Task: estimate the r2SCAN result for SrP2O6 [C2/c].
Answer: number of electrons in occupied 3p states per P atom 1.1, occupied P 3p band center relative to the valence band maximum -5.23 eV, number of electrons in occupied 2p states per O atom 5.0 and occupied O 2p band center relative to the valence band maximum -2.46 eV

Q: What does r²SCAN+U give for the potassium scandium plutonium chloride KScPuCl6 [P-31c]?
A: The number of electrons in occupied 5f states per Pu atom is 5.8, the occupied Pu 5f band center relative to the valence band maximum is -0.59 eV, the number of electrons in occupied 3p states per Cl atom is 5.5 and the occupied Cl 3p band center relative to the valence band maximum is -5.48 eV.

Q: What does r2SCAN give for BaZn2InSn intermetallic [P4/nmm]?
A: The number of electrons in occupied 5p states per In atom is 2.7, the mean energy of the filled indium 5p states measured from the Fermi level is -2.46 eV, the number of electrons in occupied 5s states per Sn atom is 1.7, the mean energy of the filled tin 5s states measured from the Fermi level is -7.45 eV, the number of electrons in occupied 5p states per Sn atom is 4.0 and the mean energy of the filled tin 5p states measured from the Fermi level is -2.30 eV.

Q: What does r²SCAN+U give for Na3CoGa3O8 [R-3m]?
A: The number of electrons in occupied 3d states per Co atom is 6.9, the occupied Co 3d band center relative to the valence band maximum is -3.30 eV, the number of electrons in occupied 4s states per Ga atom is 0.5, the occupied Ga 4s band center relative to the valence band maximum is -5.25 eV, the number of electrons in occupied 4p states per Ga atom is 0.7 and the occupied Ga 4p band center relative to the valence band maximum is -3.40 eV.

Task: estimate the r²SCAN+U result for La2NiRhO6 [P21/c].
Answer: number of electrons in occupied 5d states per La atom 1.1, occupied La 5d band center relative to the valence band maximum -3.57 eV, number of electrons in occupied 4f states per La atom 0.2, occupied La 4f band center relative to the valence band maximum -2.54 eV, number of electrons in occupied 3d states per Ni atom 8.2 and occupied Ni 3d band center relative to the valence band maximum -3.36 eV

Task: estimate the r²SCAN+rVV10 result for Sb1 Sm1 Te1 [P4/nmm].
Answer: number of electrons in occupied 5d states per Sm atom 2.1, number of electrons in occupied 5s states per Sb atom 1.7, mean energy of the filled antimony 5s states measured from the Fermi level -9.16 eV, number of electrons in occupied 5p states per Sb atom 3.4, mean energy of the filled antimony 5p states measured from the Fermi level -2.78 eV and number of electrons in occupied 5s states per Te atom 1.7

Task: estimate the r²SCAN+U+rVV10 result for the potassium chromium chloride K4Cr3Cl10 [I4/mmm].
Answer: number of electrons in occupied 3p states per K atom 6.0, mean energy of the filled potassium 3p states measured from the Fermi level -14.46 eV, number of electrons in occupied 3d states per Cr atom 4.6, mean energy of the filled chromium 3d states measured from the Fermi level -2.71 eV, number of electrons in occupied 3p states per Cl atom 5.6 and mean energy of the filled chlorine 3p states measured from the Fermi level -4.49 eV

Q: What does r2SCAN give for LaMn4As12 [Im-3]?
A: The number of electrons in occupied 5d states per La atom is 2.2, the number of electrons in occupied 4f states per La atom is 0.2, the mean energy of the filled lanthanum 4f states measured from the Fermi level is -2.04 eV, the number of electrons in occupied 3d states per Mn atom is 5.6, the mean energy of the filled manganese 3d states measured from the Fermi level is -3.17 eV and the number of electrons in occupied 4s states per As atom is 1.7.